DFT results

compound  symmetry  method  mean Hubbard parameter U for the p states of the most electronegative anion (ACBN0) [eV]
CaFeF5  P2_1/c  PBEsol with ACBN0's U's  9.7
w-aluminium nitride  -  PBEsol with ACBN0's U's  7.7
calcite-type indium(III) borate  -  PBEsol with ACBN0's U's  8.3
zircon-type ScVO4  I41/amd  PBEsol with ACBN0's U's  8.2
chalcopyrite magnesium silicon diphosphide  I-42d  PBEsol with ACBN0's U's  3.7
AgInTe2  I-42d  PBEsol with ACBN0's U's  2.6